DFT results

5-cation-layer rutile (P42/mnm) GeO2(100) slab in vacuum, adsorbate-free / r2SCAN+rVV10 (remark: not checked against measurements) / surface stress σ_s parallel to the 2.88 Å side of the cell (+ tensile, − compressive) 6.10 N/m / in-plane surface stress normal to the 2.88 Å lattice vector (positive = tensile) -0.75 N/m / unsigned shear surface stress along the cell's 2.88 Å side 0.00 N/m